{"compound": "a-In–Ga–Zn–O with cation ratio In:Ga:Zn = 1:4:1", "system": "O atom (bonded to 2 Ga and 1 Zn; 3.09 Å from the defect) at an O vacancy (charge 0; the missing O was bonded to 3 Ga; nearest metals Ga at 2.2 Å, Ga at 2.3 Å, Ga at 2.3 Å, Zn at 2.8 Å and Ga at 3.1 Å)", "method": "r²SCAN", "remark": "not checked against measurements; a learned potential made the glass; includes a lasting rearrangement of the glass; with the core hole its sign may differ", "ΔEB(O 1s, initial state) with respect to the pristine-film O average [eV]": -0.19, "initial-state O 1s core-level binding energy shift relative to the same atom in the defect-free structure [eV]": 0.03}
{"compound": "amorphous gallium zinc oxide with an atomic Ga:Zn ratio of 2:1", "system": "O atom (bonded to 2 Ga and 1 Zn; 3.48 Å from the defect) at an O vacancy (charge 0; the missing O was bonded to 2 Ga and 2 Zn; nearest metals Zn at 1.6 Å, Zn at 1.6 Å, Ga at 1.9 Å, Ga at 2.5 Å and Ga at 3.5 Å)", "method": "r²SCAN", "remark": "not checked against measurements; a learned potential made the glass; with the core hole its sign may differ", "ΔEB(O 1s, initial state) with respect to the pristine-film O average [eV]": 0.37, "initial-state O 1s core-level binding energy shift relative to the same atom in the defect-free structure [eV]": -0.13}
{"compound": "reaction CH3OH* + F* → CH3O* + HF* on Rh(111) precovered with 9.9 F per nm²", "system": "A = 1.01 nm²", "method": "r2SCAN+rVV10//rev-vdW-DF2", "remark": "the same calculation in rev-vdW-DF2 missed its lab check on clean surfaces' barriers; the slab's lower magnetic state isn't used", "activation barrier with respect to the separately adsorbed reactants [eV]": 0.87}
{"compound": "OH-functionalized amorphous SiO2 (4.1 groups/nm²)", "system": "reaction O-H* + SiH3Cl → O-SiH3* + HCl (first ligand exchange), simulation cell of area 1.45 nm²", "method": "HSE06-D3(BJ)//r2SCAN+rVV10 with a CCSD(T) cluster correction", "remark": "r2SCAN+rVV10 missed its lab check on barriers; one patch of a glass that a learned potential made", "forward barrier from the adsorbed state [eV]": 1.17, "relative energy of the TS (separated reactants = 0) [eV]": 0.55, "reverse barrier height measured from the adsorbed product state [eV]": 1.18, "effective barrier with desorption included (largest climb from any state to a later one along the reaction path) [eV]": 1.17}
{"compound": "fluorinated monoclinic HfO2(-111), with 18.3 F per nm²", "system": "reaction Hf* + F* + Sn(acac)2(g) → Hf(acac)* + SnF(acac)(g) at a top Hf atom (originally bonded to 6 F; already out on the surface, 6.3 Å from its lattice site), in a rebuilt form of the surface, 1.31 nm² cell", "method": "rev-vdW-DF2//r2SCAN+rVV10", "remark": "not checked against measurements; the surface has many rebuilt forms, and lower ones may exist; the surface is metastable, as it has a lower form", "reaction energy for uptake of the ligand [eV]": -1.01}
{"compound": "beta-Ga2O3", "space_group": "C2/m, no. 12", "system": "Nb-on-Ga substitution (Nb_Ga), charge +1, spin 1/2, on the Ga site with 6 O at a mean 2.00 Å, about Cs symmetry, nucleus: Nb with 6 O at 1.97 to 2.14 Å, part of the defect and with the most spin", "method": "r2SCAN on HSE06 geometries", "remark": "transition-metal guests' couplings missed their lab check; much of the isotropic part may be the PAW potential's error; the PAW potential put a test molecule's isotropic part far off; the orbital term is left out, and may be large; in a test radical the isotropic part was over 25% off the all-electron value", "isotropic part of the ⁹³Nb hyperfine tensor [MHz]": -142}
{"compound": "OH-terminated α-Al2O3(0001) with 15.3 bridging OH nm⁻²", "system": "band of the antisymmetric C-H stretch of CH2 bonded to C and Zn (mixed with the antisymmetric C-H stretch of CH3 bonded to C; one mode per cell) at the reacting site after the step O-SiMe3* + ZnEt2 → O-ZnEt* + SiMe3Et (earlier: SiMe3(NMe2) binds at O-H and loses NMe2 as HNMe2), simulation cell of 1.4 nm²", "method": "PBEsol", "remark": "another conformer than in r2SCAN+rVV10; the product may have lower forms", "avg. bond length (stretching bonds) [Å]": 1.106}
{"compound": "otherwise H-covered Ge(001)-2×1", "system": "reaction B(C2H5)2* → BH(C2H5)* + C2H4(g) (β-hydride elimination; the group's β H atom goes to the B atom that bore the alkyl) at the two atoms of one dimer (Ge-B(C2H5)2 and Ge-H), 2.56 nm² cell", "method": "RPBE//r2SCAN+rVV10", "remark": "not checked against measurements", "net reaction energy to the desorbed, separated products [eV]": 1.17}
{"compound": "amorphous In2O3", "system": "H on metal at interstitial H (charge -1)", "method": "r²SCAN", "remark": "such values missed their lab check, which had only other elements; a learned potential made the glass; some sites aren't minima in HSE06; some sites include a lasting rearrangement of the glass; most sites probably have a lower form", "size of the quadrupole coupling C_Q of ²H, mean over the 3 sites where it's bonded to 3 In [MHz]": 0.030}
{"compound": "gaseous RhCp(C2H4)", "system": "name: (cyclopentadienyl)(ethylene)rhodium", "method": "binary-encounter-Bethe (BEB) theory on G0W0 levels//ωB97X-D3(BJ)", "remark": "not checked against measurements", "electron-impact total ionization cross section (TICS) at 50 eV [Å²]": 25.0, "electron-impact total ionization cross section (TICS) at 70 eV [Å²]": 26.1, "electron-impact total ionization cross section (TICS) at 100 eV [Å²]": 25.2, "electron-impact total ionization cross section (TICS) at 200 eV [Å²]": 19.9, "electron-impact total ionization cross section (TICS) at 500 eV [Å²]": 11.7, "electron-impact total ionization cross section (TICS) at 1000 eV [Å²]": 7.08}
{"compound": "CH3CHCHC(CH3)O adsorbed on Al-terminated NiAl(100)", "method": "optB88-vdW//rev-vdW-DF2", "remark": "the same calculation in rev-vdW-DF2 missed its lab check", "E_ads (negative if bound) [eV]": -3.45, "formation energy (gas-phase references: CH4, H2O, H2) [eV]": 1.86}
{"compound": "amorphous HfO2 surface with OH at an areal density of 6.7 nm⁻²", "system": "Hf atom (in C4H13HfN2O; bonded to 2 N and O, and to 2 O of the surface) of the adsorbed product of the step O-Hf(NMe2)3* + H2O → O-Hf(NMe2)2(OH)* + HNMe2 (earlier: Hf(NMe2)4 binds at O-H and loses NMe2 as HNMe2), adsorbate coverage of 0.84 per nm²", "method": "PBEsol ΔSCF on r2SCAN+rVV10 geometries", "remark": "not checked against measurements; one small patch, and a learned potential made the glass; the product may have lower forms; less sure for a transition metal in a compound", "Hf 4f7/2 chemical shift ΔEB relative to Hf with 4 N nearest neighbours in Hf(NMe2)4 vapour [eV]": 0.07}